1. ordered LiMg0.5Zn0.5Sb in No. 115: HSE calculated minimum direct band gap 1.54 eV
2. HgSr2F6 in No. 189: HSE calculated minimum direct band gap 5.48 eV
3. KAsO2 in No. 72: r²SCAN calculated minimum direct band gap 4.05 eV
4. PbMoO4B in No. 26: r²SCAN calculated minimum direct band gap 1.26 eV
5. CsBaTaO4 in Pnma: HSEsol calculated minimum direct band gap 3.55 eV, calculated E_gap with SO coupling 3.51 eV, density 7.33 g/cm3, energy above the convex hull of competing phases 67 meV per atom
6. B9O in Cmcm: HSE calculated minimum direct band gap 3.35 eV
7. K2PbO3 in Cmc21: GGA-PBE calculated minimum direct band gap 1.30 eV
8. AuCa2As in No. 225: HSE calculated minimum direct band gap 0.38 eV
9. YRbCl4 in No. 2: r2SCAN0 calculated minimum direct band gap 7.46 eV, density 2.65 g/cm3
10. TaOI2 in No. 12: r2SCAN+rVV10 calculated minimum direct band gap 1.39 eV
11. BiCsF6 in No. 148: PBE0 calculated minimum direct band gap 6.79 eV, density 3.06 g/cm3, energy above the convex hull of competing phases -136 meV per atom
12. MgLiBN2 in No. 119: HSE calculated minimum direct band gap 4.69 eV
13. CuBr-IV: HSE calculated minimum direct band gap 2.54 eV [experiment: CuBr (γ, cubic, F-43m): band gap = 3.08 eV (direct, at low temperature)]
14. Fe9Ge3O16 in Pm: r2SCAN+U calculated minimum direct band gap 0.82 eV
15. Ca2Be2SiN4 in P21, no spin: GGA-PBE calculated minimum direct band gap 2.44 eV
16. BiYbLi in No. 62: HSE calculated minimum direct band gap 0.40 eV
17. Rb2PtTe2 in Immm: HSEsol calculated minimum direct band gap 2.29 eV, density 6.06 g/cm3, energy above the convex hull of competing phases -54 meV per atom
18. MgTiSCl3 in Pc: r2SCAN+U+rVV10 calculated minimum direct band gap 1.45 eV
19. La2C3N6 in No. 12: GGA-PBE calculated minimum direct band gap 3.66 eV
20. ordered MoSe0.5S1.5 in No. 11: HSE calculated minimum direct band gap 1.92 eV
21. CdY4S7 in No. 8: r2SCANh calculated minimum direct band gap 2.43 eV, density 4.25 g/cm3, energy above the convex hull of competing phases 39 meV per atom [experiment: CdY4S7 (monoclinic, C2/m): density = 4.15 g/cm³ (directly measured density)]
22. Pd3S4Cl2 in No. 12: HSE calculated minimum direct band gap 1.34 eV
23. PdMnCs2Cl6 in No. 123: r2SCAN+U+rVV10 calculated minimum direct band gap 1.12 eV
24. HfThN3 in No. 64: HSE calculated minimum direct band gap 0.85 eV
25. As3PS3 in No. 62: r2SCAN+D4 calculated minimum direct band gap 2.46 eV
26. TiAlKO4 in No. 173: HSE calculated minimum direct band gap 6.08 eV
27. Ag2CsBS3 in No. 59: HSE calculated minimum direct band gap 2.16 eV
28. GaTeCl in No. 58: HSE calculated minimum direct band gap 3.16 eV
29. Ta3Na2Cl9 in No. 12: HSE calculated minimum direct band gap 1.82 eV
30. Pb2CdF6 in P-62m: HSE calculated minimum direct band gap 4.27 eV
31. PbPo in Fm-3m: HSE calculated minimum direct band gap 0.65 eV
32. cubic CsClO4 in No. 216: HSE calculated minimum direct band gap 7.39 eV